DFT results

1. the reaction MoF5(g) + 13/2 SiH2I2(g) → MoSi2(s) + 5/4 SiF4(g) + 13/4 SiI4(g) + 13/2 H2(g): CCSD(T) with measured sublimation enthalpies and rev-vdW-DF2's formation energy of the solid enthalpy of reaction at 298 K -9.85 eV
2. reaction Ir(Me-amd)(CO)2(g) + 1/2 O3(g) → Ir(s) + CH3NC(CH3)NCH2(g) + 2 CO(g) + 1/2 O2(g) + 1/2 H2O(g), Me-amd: N,N'-dimethylacetamidinate: ωB97M(2) with measured sublimation enthalpies (remark: the same calculation in ωB97M-V missed its lab check) enthalpy of reaction at 298 K 0.36 eV
3. reaction MoH2Cp2(g) + 5/6 (CH3)3CNH2(g) → Mo(s) + 7/3 cyclo[CH2CH2CH2CHCH](g) + 5/6 CH3CN(g): ωB97M-V with measured sublimation enthalpies (remark: this method missed its lab check) enthalpy of reaction at 298 K -0.62 eV
4. the reaction Ru(EtCp)2(g) + Al(CH3)3(g) → RuAl(s) + 17/7 cyclo[C(CHCH3)CHCHCHCH](g) + 53/14 H2(g): CCSD(T) with measured sublimation enthalpies and rev-vdW-DF2's formation energy of the solid enthalpy of reaction at 298 K 2.94 eV
5. reaction Co(iPr-amd)2(g) + Al(CH3CH(CH2)CH3)3(g) → CoAl(s) + 3 CH3C(CH2)CH3(g) + 10/3 CH3CCH(g) + 2 CH3CN(g) + 2 HCN(g) + 47/6 H2(g), iPr-amd: N,N'-diisopropylacetamidinate: ωB97M(2) with measured sublimation enthalpies and rev-vdW-DF2's formation energy of the solid (remark: the same calculation in ωB97M-V missed its lab check) enthalpy of reaction at 298 K 13.31 eV
6. reaction Ru(tmm)(CO)3(g) + 1/3 Si3H8(g) → RuSi(s) + 2 C2H4(g) + 3 CO(g) + 1/3 H2(g), tmm: trimethylenemethane: ωB97M-V with measured sublimation enthalpies and rev-vdW-DF2's formation energy of the solid (remark: this method missed its lab check) enthalpy of reaction at 298 K -0.30 eV
7. reaction Ru(acac)2(CO)2(g) + 19/2 O2(g) → Ru(s) + 6 CO2(g) + 6 CO(g) + 7 H2O(g), acac: acetylacetonate: CCSD(T) with measured sublimation enthalpies enthalpy of reaction at 298 K -38.09 eV
8. the reaction 9/2 [Cu(Me-amd)]2(g) + 13 Al(CH3)3(g) → Cu9Al4(s) + 9 Al(Me-amd)(CH3)2(g) + 21 CH3(g), Me-amd: N,N'-dimethylacetamidinate: ωB97M(2) with measured sublimation enthalpies and rev-vdW-DF2's formation energy of the solid (remark: the same calculation in ωB97M-V missed its lab check) enthalpy of reaction at 298 K 19.01 eV
9. reaction Sc(Me-amd)3(g) + 3 [Al(CH3)2Cl]2(g) → Al3Sc(s) + 3 Al(CH3)Cl2(g) + 3 CH3CHNCH3(g) + 9/2 C2H4(g) + 3 HCN(g) + 6 H2(g), Me-amd: N,N'-dimethylacetamidinate: ωB97M-V with measured sublimation enthalpies and rev-vdW-DF2's formation energy of the solid (remark: this method missed its lab check) enthalpy of reaction at 298 K 16.54 eV
10. reaction Rh(EtCp)(chd)(g) + 13 NH3(g) → Rh(s) + 13 HCN(g) + 43/2 H2(g), chd: 1,3-cyclohexadiene: ωB97M(2) with measured sublimation enthalpies (remark: the same calculation in ωB97M-V missed its lab check) enthalpy of reaction at 298 K 23.01 eV
11. reaction 3 Mo(CO)6(g) + SiH3CH3(g) → Mo3Si(s) + 18 CO(g) + H2(g) + CH4(g): ωB97M-V with measured sublimation enthalpies and rev-vdW-DF2's formation energy of the solid (remark: this method missed its lab check) enthalpy of reaction at 298 K 4.89 eV
12. the reaction 6 Al(CH3CH(CH2)CH3)3(g) + Ru(CO)5(g) → RuAl6(s) + 9 CH3CH(CH3)CH3(g) + 9 CH3C(CH2)CH3(g) + 5 CO(g): ωB97M(2) with measured sublimation enthalpies and rev-vdW-DF2's formation energy of the solid (remark: the same calculation in ωB97M-V missed its lab check) enthalpy of reaction at 298 K 0.80 eV
13. the reaction Ti(C6H6)2(g) + 2/3 Si3H8(g) → TiSi2(s) + 2 C6H6(g) + 8/3 H2(g): ωB97M(2) with measured sublimation enthalpies and rev-vdW-DF2's formation energy of the solid (remark: the same calculation in ωB97M-V missed its lab check) enthalpy of reaction at 298 K -2.31 eV
14. reaction [NiCl2]2(g) + 8/7 SiH3CH3(g) → Ni2Si(s) + 1/7 SiCl4(g) + 8/7 CH3(g) + 24/7 HCl(g): ωB97M-V with measured sublimation enthalpies and rev-vdW-DF2's formation energy of the solid (remark: this method missed its lab check) enthalpy of reaction at 298 K -0.94 eV
15. reaction Ti(C6H6)2(g) + Al(C2H5)3(g) → TiAl(s) + 3/2 C6H6(g) + 9/2 C2H4(g): CCSD(T) with measured sublimation enthalpies and rev-vdW-DF2's formation energy of the solid enthalpy of reaction at 298 K 2.01 eV
16. reaction TaBr5(g) + 7 SiH2Cl2(g) → TaSi2(s) + 5/2 SiHCl3(g) + 5/2 SiH2Br2(g) + 13/2 HCl(g): CCSD(T) with measured sublimation enthalpies and rev-vdW-DF2's formation energy of the solid enthalpy of reaction at 298 K 2.78 eV
17. reaction 5/2 [Al(CH3)2Cl]2(g) + 1/2 [RhCl3]2(g) + 3 H2(g) → RhAl(s) + 4 Al(CH3)Cl2(g) + 6 CH4(g): ωB97M-V with measured sublimation enthalpies and rev-vdW-DF2's formation energy of the solid (remark: this method missed its lab check) enthalpy of reaction at 298 K -7.66 eV
18. the reaction Ni(PF3)4(g) + Al(C2H5)3(g) → NiAl(s) + 4 PF3(g) + 3 C2H4(g) + 3/2 H2(g): ωB97M(2) with measured sublimation enthalpies and rev-vdW-DF2's formation energy of the solid (remark: the same calculation in ωB97M-V missed its lab check) enthalpy of reaction at 298 K 4.94 eV
19. reaction Ni(dmap)2(g) + SiHCl3(g) + H2(g) → NiSi(s) + CH3N(CH3)CH2C(CH3)O(g) + CH3CHCH2(g) + CH3NCH2(g) + 3 HCl(g) + H2O(g), dmap: 1-dimethylamino-2-propoxide: ωB97M-V with measured sublimation enthalpies and rev-vdW-DF2's formation energy of the solid (remark: this method missed its lab check) enthalpy of reaction at 298 K 2.39 eV
20. the reaction Pt(CH3)2(cod)(g) + 1/3 Si3H8(g) → PtSi(s) + 5 C2H2(g) + 16/3 H2(g), cod: 1,5-cyclooctadiene: CCSD(T) with measured sublimation enthalpies and rev-vdW-DF2's formation energy of the solid enthalpy of reaction at 298 K 8.91 eV
21. the reaction 1/2 [NiCl2]2(g) + 5/6 Si3H8(g) → NiSi2(s) + 1/2 SiCl4(g) + 10/3 H2(g): ωB97M-V with measured sublimation enthalpies and rev-vdW-DF2's formation energy of the solid (remark: this method missed its lab check) enthalpy of reaction at 298 K -3.79 eV
22. reaction 1/2 [CoCl2]2(g) + 3 SiH4(g) → CoSi2(s) + SiCl2(g) + 6 H2(g): ωB97M(2) with measured sublimation enthalpies and rev-vdW-DF2's formation energy of the solid (remark: the same calculation in ωB97M-V missed its lab check) enthalpy of reaction at 298 K -1.96 eV
23. reaction 7 AlH3(N(CH3)3)(g) + TiBr4(g) → Al3Ti(s) + 4 AlH2Br(g) + 7 N(CH3)3(g) + 13/2 H2(g): ωB97M(2) with measured sublimation enthalpies and rev-vdW-DF2's formation energy of the solid (remark: the same calculation in ωB97M-V missed its lab check) enthalpy of reaction at 298 K 2.77 eV
24. reaction 1/2 [Cu(Me-amd)]2(g) + 8/3 [AlH(CH3)2]2(g) → CuAl(s) + 1/3 Al(Me-amd)(CH3)2(g) + 2/3 AlH2(Me-amd)(g) + 10/3 Al(CH3)3(g) + 2 H2(g), Me-amd: N,N'-dimethylacetamidinate: ωB97M(2) with measured sublimation enthalpies and rev-vdW-DF2's formation energy of the solid (remark: the same calculation in ωB97M-V missed its lab check) enthalpy of reaction at 298 K 0.11 eV
25. reaction Ta((CH3)3CN)(N(CH3)2)3(g) + 3 Al(CH3)3(g) → Al3Ta(s) + CH3C(CH2)CH3(g) + 3 CH3NCH2(g) + 4 C2H4(g) + HCN(g) + 7 H2(g): ωB97M(2) with measured sublimation enthalpies and rev-vdW-DF2's formation energy of the solid (remark: the same calculation in ωB97M-V missed its lab check) enthalpy of reaction at 298 K 9.90 eV
26. the reaction 3 IrCp(CO)2(g) + 10 SiH2I2(g) → Ir3Si5(s) + 3 CpH(g) + 5 SiI4(g) + 6 CO(g) + 17/2 H2(g): ωB97M(2) with measured sublimation enthalpies and rev-vdW-DF2's formation energy of the solid (remark: the same calculation in ωB97M-V missed its lab check) enthalpy of reaction at 298 K -0.95 eV
27. reaction 2 Al(CH3)2Cl(g) + 1/2 [CoCl2]2(g) + H2(g) → Co(s) + 2 Al(CH3)Cl2(g) + 2 CH4(g): ωB97M(2) with measured sublimation enthalpies (remark: the same calculation in ωB97M-V missed its lab check) enthalpy of reaction at 298 K -3.39 eV